Computed values

When a C atom (in a molecule with no bond to the surface; bonded to H, 2 C and Ru; one of 8 alike) of intact adsorbed Ru(EtCp)2 on amorphous InGaZnO₄ with 6.9 OH groups/nm² (adsorbed at a surface density of 0.86 × 10¹⁴ per cm²) is calculated with HSE06 ΔSCF on r²SCAN+rVV10 geometries (remark: not checked against measurements; one small patch, and a learned potential made the glass; the surface is metastable, as it has a lower form), the core-level C 1s binding-energy shift (relative to C bonded to H, 2 C and Ru in gaseous Ru(EtCp)2, a mean over 8 such atoms) is -0.52 eV.
When a C atom (bonded to 2 H, O and C; one of 5 alike) of intact adsorbed Nb(OEt)5 on α-cristobalite SiO₂(101) with 4.9 Q³ silanols/nm² (adsorbed at a surface density of 0.61 × 10¹⁴ per cm²) is calculated with r²SCAN ΔSCF on r²SCAN+rVV10 geometries (remark: not checked against measurements), the core-level C 1s binding-energy shift (relative to C bonded to 2 H, O and C in gaseous Nb(OEt)5) is -0.14 eV.
We ran HSE06 ΔSCF on r²SCAN+rVV10 geometries on a C atom (bonded to H and 2 N; C-N 1.33 Å) of intact adsorbed 1,2,4-triazole on (001)-oriented anatase TiO₂ after surface hydroxylation (4.7 × 10¹⁴ terminal OH groups/cm²) (adsorbed at a surface density of 0.78 × 10¹⁴ per cm²) (remark: not checked against measurements; the real surface's full reconstruction is left out) and found that its core-level C 1s binding-energy shift (relative to C bonded to H and 2 N in gaseous triazole, 1.32 and 1.34 Å from its heavy neighbours) is -0.33 eV.
We ran HSE06 ΔSCF on r²SCAN+rVV10 geometries on a C atom (bonded to O and Ru; one of 3 alike) of intact adsorbed tricarbonyl(1,3-cyclohexadiene)ruthenium on (1̄11)-oriented monoclinic ZrO₂ after surface hydroxylation (4.5 × 10¹⁴ OH/cm² in bridging sites) (adsorbed at a surface density of 0.75 × 10¹⁴ per cm²) (remark: not checked against measurements) and found that its core-level C 1s binding-energy shift (relative to C bonded to O and Ru in gaseous Ru(chd)(CO)3) is -0.55 eV.
When a C atom (in a molecule with no bond to the surface; bonded to H, 2 C and Zr; one of 5 alike) of intact adsorbed ZrCp(NMe2)3 on β-Si₃N₄ (0001) with surface densities of 6.0 nm⁻² for NH₂ and 6.0 nm⁻² for NH (adsorbed at a surface density of 0.67 × 10¹⁴ per cm²) is calculated with r²SCAN ΔSCF on r²SCAN+rVV10 geometries (remark: not checked against measurements), the core-level shift of C 1s relative to C bonded to H, 2 C and Zr in gaseous ZrCp(NMe2)3 is -0.57 eV, the initial-state part of the C 1s shift (relative to C bonded to H, 2 C and Zr in gaseous ZrCp(NMe2)3) is 0.05 eV and the final-state (screening) part of the C 1s shift (relative to C bonded to H, 2 C and Zr in gaseous ZrCp(NMe2)3) is -0.62 eV.
When a C atom (in C3H3N2; bonded to H, C and N; one of 2 alike) of reacted imidazole (split into C3H3N2 (on Mo) and H (on Mo)) on p(2×1)-O/Mo(110) (0.5 ML, threefold hollow) (adsorbed at a surface density of 0.89 × 10¹⁴ per cm²) is calculated with RPBE ΔSCF on r²SCAN+rVV10 geometries (remark: not checked against measurements; other products may be lower), the core-level C 1s binding-energy shift (relative to C bonded to H, C and N in gaseous imidazole, a mean over 2 such atoms, after adding the adsorbate-free surface's work function) is -0.93 eV.
We ran HSE06 ΔSCF on r²SCAN+rVV10 geometries on a C atom (in C3H9Si; bonded to 3 H and Si; one of 3 alike) of reacted SiMe3Cl (split into C3H9FSi (with F from the slab, with no bond to the surface) and Cl (on In)) on fluorinated (111) surface of cubic bixbyite In₂O₃ with 3.4 bridging F atoms per nm² (adsorbed at a surface density of 0.56 × 10¹⁴ per cm²) (remark: not checked against measurements; other products may be lower) and found that its shift of the carbon 1s binding energy from that of carbon bonded to 3 H and one Si in trimethylsilyl chloride vapour is -0.28 eV.
When a C atom (bonded to 3 H and N; C-N 1.45 Å; one of 7 alike) of intact adsorbed Zr(NMe2)4 on clean m-HfO₂(1̄11) (adsorbed at a surface density of 0.76 × 10¹⁴ per cm²) is calculated with HSE06 ΔSCF on r²SCAN+rVV10 geometries (remark: not checked against measurements), the shift in C 1s binding energy from C bonded to 3 H and N in gas-phase Zr(NMe2)4 (mean over 8 atoms) is -0.33 eV.